GGA-PBEsol gives a (010)-oriented LaZrNbN₃ surface in P2₁/m (9.9 Å thick film) a DOS within ~0.2 eV of EF of 0.463 states/eV per atom. r²SCAN gives the (100) surface of Ag2CuInSe4 in I-42m (14.2 Å film) a DOS within ~0.2 eV of EF of 0.488 states/eV per atom. optB86b-vdW predicts that a (110)-oriented Ti₃WRu₂ surface in P4/mmm (8.7 Å thick film) has a DOS within ~0.2 eV of EF of 1.049 states/eV per atom. r2SCAN+D3(BJ) predicts that a 2D sheet of HfTaSSe₃ in Pm (2 layers thick) has a DOS within ~0.2 eV of EF of 0.350 states/eV per atom. GGA-PBEsol gives the (10-10) surface of BaNi2Ge in P63/mmc (3.6 Å film) (remark: doubtful) a DOS within ~0.2 eV of EF of 1.103 states/eV per atom. r²SCAN predicts that a (101̄0)-oriented Ti₃Co₂Cu surface in P3̄m1 (7.2 Å thick film) (remark: doubtful) has a DOS within ~0.2 eV of EF of 0.787 states/eV per atom, an electron spin polarization in an energy window around EF of -1.03 % and a maximum atom-resolved spin moment of 1.492 μ_B. GAM predicts that a (001)-oriented HfAg surface in P4/nmm (6.5 Å thick film) has a DOS within ~0.2 eV of EF of 2.148 states/eV per atom. r²SCAN predicts that the (100) surface of SrTiNiAs2 in I-4m2 (7.9 Å film) has a DOS within ~0.2 eV of EF of 0.647 states/eV per atom. LDA predicts that the (010) surface of Ca2AlSi in Amm2 (6.6 Å film) has a DOS within ~0.2 eV of EF of 0.664 states/eV per atom. HSE predicts that a (001)-oriented Nb₂Pt₃ surface in Immm (7.1 Å thick film) has a DOS within ~0.2 eV of EF of 0.992 states/eV per atom. OFR2 gives a slab model of the (110) surface of Zr₃RhN (with a thickness of about 9 Å, orientation given in the ordered crystal's own axes) a DOS within ~0.2 eV of EF of 0.835 states/eV per atom. LDA (VWN) predicts that a (110)-oriented Au₂AgAl surface in P4/mmm (4.4 Å thick film) has a DOS within ~0.2 eV of EF of 0.514 states/eV per atom. GGA-PBEsol predicts that a (110)-oriented NiAl₅ surface in P4/mmm (9.9 Å thick film) has a DOS within ~0.2 eV of EF of 0.426 states/eV per atom. r²SCAN predicts that the (100) surface of TiAg4 in I4/m (9.6 Å film) has a DOS within ~0.2 eV of EF of 0.705 states/eV per atom. r²SCAN gives a (100)-oriented HfTiSi surface in P4/nmm (11.2 Å thick film) a DOS within ~0.2 eV of EF of 1.002 states/eV per atom. LDA predicts that a (001)-oriented K2NiF4-type Cs₂AgF₄ surface in I4/mmm (14.4 Å thick film) has a DOS within ~0.2 eV of EF of 0.411 states/eV per atom. r²SCAN predicts that a (110)-oriented Mn₂RuSn surface in F4̄3m (6.4 Å thick film) has a DOS within ~0.2 eV of EF of 0.698 states/eV per atom, an electron spin polarization in an energy window around EF of 16.80 % and a maximum atom-resolved spin moment of 3.909 μ_B. r²SCAN predicts that the (100) surface of Hf2Nb3C2N3 in C2/m (13.8 Å film) has a DOS within ~0.2 eV of EF of 0.435 states/eV per atom. rev-vdW-DF2 gives the (10-11) surface of Au in Fm-3m (12.1 Å film) a DOS within ~0.2 eV of EF of 0.301 states/eV per atom. GGA-PBEsol predicts that Pt₄Sn in I4/m has a DOS within ~0.2 eV of EF of 0.744 states/eV per atom. LDA gives a (001)-oriented Ir₂In₅ surface in C2/c (3.8 Å thick film) a DOS within ~0.2 eV of EF of 0.637 states/eV per atom. HSE12s predicts that ordered Zr₀.₆Ti₀.₄N in Immm has a DOS within ~0.2 eV of EF of 0.302 states/eV per atom. GGA-PBEsol gives the (110) surface of W2IrPt in P4/mmm (7.7 Å film) a DOS within ~0.2 eV of EF of 0.807 states/eV per atom. HSE gives a (100)-oriented B19 TiAu surface in Pmma (18.4 Å thick film) a DOS within ~0.2 eV of EF of 0.519 states/eV per atom, an electron spin polarization in an energy window around EF of -3.17 % and a maximum atom-resolved spin moment of 1.314 μ_B.